Computed values

At the MACE-MPA-0+D3(BJ) (machine-learned potential) level, orthorhombic ordered MnSe0.5Te0.5 in C222, No. 21 (+1% uniaxial strain along [001]) (remark: doubtful) shows an energy relative to the unstrained cell of 0.249 meV/atom and a uniaxial stress, positive in tension of 0.285 GPa.

At the LAK level, GaAlNAs in P3m1 (-1% biaxial strain in the (0001) plane) (remark: doubtful: it includes the strain energy of another functional's geometry) shows an energy relative to the unstrained cell of 7.977 meV/atom.

According to PBEsol, rhombohedral PbSnCe2O6 in R3, No. 146 (+3% biaxial strain in the (0001) plane) (remark: doubtful) has an energy relative to the unstrained cell of 12.12 meV/atom.

At the PET-OMAD-S (machine-learned potential) level, rhombohedral ordered Hg0.875Zn0.125Se0.375Te0.625 in R3m, No. 160 (+0.75% biaxial strain in the (0001) plane) shows an energy relative to the unstrained cell of 0.817 meV/atom and a mean in-plane stress, positive in tension of 0.550 GPa.